| Crystal | Case | Method | Remark | ν_min of the three He modes (host fixed) [cm⁻¹] | Second-highest of the three vibrational frequencies of He in the frozen host [cm⁻¹] | ν_max of the three He modes (host fixed) [cm⁻¹] |
|---|---|---|---|---|---|---|
| an extra He atom in amorphous Ti35Si22N43 | in one cell, at the highest saddle of the easiest endless path, with nearby atoms Ti 1.93, Ti 2.21, N 2.25 Å away | r²SCAN | a learned potential made the glass; no mode is imaginary here, as the unstable one also moves the host | 290 | 457 | 669 |